Formula; System; Functional; Remark; Result
AlH(CH3)2Cl* dissociating to AlH(CH3)Cl* + CH3* on Al/Cu-terminated θ-CuAl2 (101); -; harmonic transition-state theory on optB88-vdW//rev-vdW-DF2; "the same calculation in rev-vdW-DF2 missed its lab check on barriers; a bond is so stretched that an adsorbate may be little more than its pieces; the barrier may be far too high, as the path may not begin at the reactant's lowest pose"; "log10 of the forward rate constant in s⁻¹ (200 °C) 4.0; log10 of the forward rate constant in s⁻¹ (300 °C) 5.5; log10 of the forward rate constant in s⁻¹ (400 °C) 6.5"
reaction Ir(MeCp)(chd)* → Ir(chd)* + (MeCp)* on Ir(211) precovered with 5.5 H per nm²; 1.82 nm² cell, chd: 1,3-cyclohexadiene; harmonic transition-state theory on r2SCAN+rVV10//rev-vdW-DF2; "the same calculation in rev-vdW-DF2 missed its lab check on clean surfaces' barriers; an adsorbate's ring lies on the surface, and has nearly left its metal; may be too fast, as any rise to the separated fragments isn't counted"; "log10 of the forward rate constant in s⁻¹ (200 °C) 12.7; log10 of the forward rate constant in s⁻¹ (300 °C) 12.8; log10 of the forward rate constant in s⁻¹ (400 °C) 12.9"
surface reaction RuCl(CO)2_ads → Ru(CO)2_ads + Cl_ads on RuAl(110), Al/Ru termination; -; harmonic transition-state theory on r2SCAN+rVV10//rev-vdW-DF2; "the same calculation in rev-vdW-DF2 missed its lab check on barriers; the slab's lower magnetic state isn't used"; "log10 of the forward rate constant in s⁻¹ (200 °C) 7.6; log10 of the forward rate constant in s⁻¹ (300 °C) 8.5; log10 of the forward rate constant in s⁻¹ (400 °C) 9.0; log10 of the backward rate constant in s⁻¹ (300 °C, per site at unit coverages) 8.7"
reaction Al(CH3)2Cl* → Al(CH3)2* + Cl* on Al-terminated γ-TiAl(110) precovered with 8.8 CH3 per nm²; surface cell area 1.37 nm²; harmonic transition-state theory on RPBE//rev-vdW-DF2; "the surface itself rearranges; the layer rearranges into a lower form than its reference; an adsorbed state may be short-lived; the layer has a lower arrangement that the search missed; the barrier may be too high, as the path starts above the reactants' lowest state; the saddle has no imaginary mode on a rigid slab; counts from the reactant's rearranged layer; the top may be too high, as its layer is in a higher form than the reactant's; the search may have missed a lower arrangement of the layer; may include a further rebuilding of the surface; the layer is metastable; may be too fast, as any rise to the separated fragments isn't counted; the reactant is unbound in this method, so this means little"; "log10 of the forward rate constant in s⁻¹ (200 °C) -2.8; log10 of the forward rate constant in s⁻¹ (300 °C) 0.0; log10 of the forward rate constant in s⁻¹ (400 °C) 1.9"
NH3(a) → NH2(a) + H(a) on the Mo(321) surface with a preadsorbed fluorine density of 10.8 atoms/nm²; surface cell area 1.11 nm²; harmonic transition-state theory on RPBE//rev-vdW-DF2; -; "log10 of the forward rate constant in s⁻¹ (200 °C) 0.6; log10 of the forward rate constant in s⁻¹ (300 °C) 2.6; log10 of the forward rate constant in s⁻¹ (400 °C) 4.0; log10 of the backward rate constant in s⁻¹ (300 °C, per site at unit coverages) 3.2"
NH3* → NH2* + H* step on the (0001) facet of Ru precovered with 1.3 hfac per nm²; 1.59 nm² cell, hfac: hexafluoroacetylacetonate; harmonic transition-state theory on RPBE//rev-vdW-DF2; -; "log10 of the forward rate constant in s⁻¹ (200 °C) -0.7; log10 of the forward rate constant in s⁻¹ (300 °C) 1.8; log10 of the forward rate constant in s⁻¹ (400 °C) 3.6; log10 of the backward rate constant in s⁻¹ (300 °C, per site at unit coverages) 3.5"
AlH2(N(CH3)2)* → AlH2* + N(CH3)2* on the Al-terminated Ni2Al3(10-11) surface; -; harmonic transition-state theory on rev-vdW-DF2; "this method missed its lab check on barriers; only an estimate, as no saddle converged"; "log10 of the forward rate constant in s⁻¹ (200 °C) 5.7; log10 of the forward rate constant in s⁻¹ (300 °C) 7.0; log10 of the forward rate constant in s⁻¹ (400 °C) 7.9; log10 of the backward rate constant in s⁻¹ (300 °C, per site at unit coverages) 7.4; log10 of the reaction probability per collision from the gas (300 °C) 0.0"
CH2CO* → CH2C* + O* on the Ni/Si-terminated NiSi(010) surface (lattice parameters b < a < c); -; harmonic transition-state theory on rev-vdW-DF2; this method missed its lab check on barriers; "log10 of the forward rate constant in s⁻¹ (200 °C) -2.1; log10 of the forward rate constant in s⁻¹ (300 °C) 0.6; log10 of the forward rate constant in s⁻¹ (400 °C) 2.5; log10 of the backward rate constant in s⁻¹ (300 °C, per site at unit coverages) -7.1; log10 of the reaction probability per collision from the gas (300 °C) 0.0"